First-principles data

At the r2SCAN+rVV10 level, Ti2MoAs5 (C2/m, monoclinic) shows an energy of formation of -0.54 eV/atom.

According to r2SCAN meta-GGA, Ni5Mn4Al6Ge3O24 (C2/m) has a shear modulus of 82 GPa and a Young's modulus of 217 GPa.

According to r2SCAN meta-GGA, Mn7Co11C2 (P4_2/m, tetragonal) has a shear modulus of 92.7 GPa and a Young's modulus of 240 GPa.

According to r2SCAN+rVV10, Sc2Sn3N4 (P-3m1, trigonal) has a density of 5.91 g/cm³, an energy above competing phases of 330 meV/atom and a cohesive energy of 4.91 eV/atom.

According to r2SCAN meta-GGA, SrY2BiSe6 (P1, triclinic) has a density of 5.08 g/cm³, an energy above competing phases of 27 meV/atom and a cohesive energy of 4.42 eV/atom.

According to r2SCAN+rVV10, Cu3Ge2Sb5 (I-4m2, tetragonal) has an energy of formation of 0.17 eV/atom.

According to r2SCAN meta-GGA, Gd2Zn2O5 (Pna21) has a density of 7.01 g/cm³, an energy above competing phases of 90 meV/atom and a cohesive energy of 5.50 eV/atom.

According to r2SCAN meta-GGA, ZnNbF6 (Pnma, orthorhombic) has a volume of 11.6 Å³/atom.

At the HSE06 hybrid DFT level, Y6ZnGe2S14 (P3, trigonal) shows a volume of 21.0 Å³/atom.

At the DFT (PBEsol) level, Hf6Nb2Mn11 (P-6m2, hexagonal) shows a volume of 14.1 Å³/atom.

According to r2SCAN meta-GGA, RuCuZn2 (Cmcm) has a volume of 12.9 Å³/atom.

According to r2SCAN+rVV10, BaIn2Te4 (Cccm, orthorhombic) has a density of 5.49 g/cm³, an energy above competing phases of -55 meV/atom and a cohesive energy of 3.44 eV/atom.

According to r2SCAN+rVV10, C9S (C2/m, monoclinic) has a net moment of 0.00 μB/atom.

According to PET-MAD, harmonic, on a structure that the potential relaxed and DFT didn't, Ti3Te7 (C2/m) has a lowest optical phonon at Γ (negative if imaginary) by a learned potential of 4 cm⁻¹, a highest phonon at Γ without the LO shift by a learned potential of 276 cm⁻¹, a lowest phonon among the waves that double the cell (negative if imaginary) by a learned potential of 2 cm⁻¹, a most imaginary phonon (negative, or 0 if there is none) by a learned potential of 0 cm⁻¹, a top of the phonon spectrum by a learned potential of 277 cm⁻¹ and a mean phonon frequency by a learned potential of 120 cm⁻¹.

At the r2SCANh level, LiMg2MnN4 (Pmn2_1, orthorhombic) shows an energy of formation of -0.39 eV/atom.

At the r2SCAN meta-GGA level, ZrTi2NbMoN5 (R3m, rhombohedral) shows an energy of formation of -1.40 eV/atom.